At the SCAN level, cubic BaTiO3 (Pm-3m) shows a theoretical band gap of 2.1 eV. As measured, it has a band gap of 3.41 eV (thermal gap from high-temperature equilibrium conductivity (above 600 C), conductivity minimum vs PO2).
According to PBE+D3(BJ), trigonal ordered GaTe$_{0.25}$Se$_{0.75}$ (P3m1, #156) ([11$\bar{2}$0] axis strained by +2.4%, remaining dimensions unchanged) has a CBM effective mass of 0.07 m₀.
According to GGA-PBEsol, orthorhombic cesium cobalt selenide (Cs$_2$CoSe$_2$) (Ibam, #72) ((100)-plane biaxial strain: +1.6%, cell clamped out of plane) (remark: not the ground state) has a maximum atom-resolved spin moment of 2.135 μB, an E$_{strain}$ of 2.652 meV/atom and an average in-plane stress (tensile positive) of 0.749 GPa.
According to GGA-PBE, cubic barium zirconium tantalum oxide (Ba$_4$Zr$_3$TaO$_{12}$) (Im$\bar{3}$m, #229) has an average volume per atom of 15 Å³ per atom.
At the GGA-PBEsol level, tetragonal Cu$_2$MnSiTe$_4$ (I$\bar{4}$2m, #121) (4 GPa) shows a DOS near E$_F$ (about ±0.2 eV) of 0.193 states/eV per atom, a spin polarisation in the vicinity of the Fermi level of -0.80 % and a maximum atom-resolved spin moment of 3.906 μB.
According to GGA-PBE, LaLuO3 (P3m1) (remark: doubtful: it includes the strain energy of another functional's geometry) has a ΔH$_f$ of -3.3 eV atom⁻¹.
According to GGA-PBEsol, SrBi2Ta2O9 (I4/mmm) (at 2 GPa) has a harmonic mean of the directional hole effective masses of 1.482 m₀.
According to GGA-PBEsol, orthorhombic lithium hydrogen sulfide (Ama2, #40) (+4.5% shear, axes [001] and [010]) has an avg. NN distance r$_{NN}$ of 1.721 Å, a shortest S nearest-neighbour distance of 1.361 Å and a longest S–X distance (X = first-shell neighbor) of 1.362 Å.
According to rev-vdW-DF2, monoclinic ordered Sn$_{0.25}$Ge$_{0.75}$Se (Cc, #9) has an average volume per atom of 25 Å³ per atom.
At the rev-vdW-DF2 level, PbGeCSe (P3m1) shows an average volume per atom of 20 Å³ per atom.
At the HSE06@PBE level, trigonal Cd$_3$Be$_3$SSe$_5$ (P3m1, #156) ((0001) in-plane biaxial strain of -3%) shows a theoretical minimum direct band gap of 1.401 eV.
According to GGA-PBEsol, monoclinic zirconium molybdenum oxide (ZrMoO$_5$) (Pm, #6) has a harmonic mean of the directional hole effective masses of 1.820 m₀.